{"formula": "tetragonal Ba3SrIn4P4", "sg": "I4mm", "xc": "PET-MAD-S 1.6 (machine-learned potential)", "transverse speed of sound in a polycrystal [km/s]": 1.594, "elastic Debye temperature [K]": 167.3}
{"formula": "trigonal Ag5Al", "sg": "P-3m1", "xc": "DFT-PBEsol", "formation energy [eV/atom]": -0.04}
{"formula": "Ba2CuN2", "sg": "I4/mmm", "case": "(100) surface, 4.0 Å film", "xc": "TASK", "density of states within about 0.2 eV of the Fermi level [states/eV per atom]": 1.110}
{"formula": "triclinic LaPt5Sb", "sg": "P-1", "case": "neutral Sb vacancy (V_Sb), cell size N_atoms = 42", "xc": "DFT-r2SCAN", "density of states within about 0.4 eV of the Fermi level [states/eV per atom]": 0.568}